1. initially bare cubic TaN(100), after replacing 7.8 N per nm² by O, surface unit cell of 0.77 nm²: r2SCAN+rVV10 (remark: a rebuilt layer, which a real surface needn't reach; from a provisional projection; the starting surface has a lower form) mean O-Ta ICOHP (added O bonded to 2 Ta) -6.98 eV, mean O-Ta bond order ICOBI (added O bonded to 2 Ta) 0.89